Computed values

Crystal	Case	Functional	Remark	lg(k_des/s⁻¹) at T = 200 °C	lg(k_des/s⁻¹) at T = 300 °C	lg(k_des/s⁻¹) at T = 400 °C
surface-bound CH3 on silicon-terminated tetragonal MoSi2(112)	-	detailed balance with unit sticking on rev-vdW-DF2	this method missed its lab check on binding energies	-12.7	-7.7	-4.2
MoOCl3 on the (110) surface of molybdenum	-	detailed balance with unit sticking on r2SCAN+rVV10//rev-vdW-DF2	the same calculation in rev-vdW-DF2 missed its lab check on binding energies; some starts fell apart, so it may be short-lived	-41.9	-31.3	-23.8
Ru(acac)3 adsorbed on Ru(10-15)	acac: acetylacetonate	detailed balance with unit sticking on rev-vdW-DF2	this method missed its lab check on binding energies	-37.5	-27.0	-19.7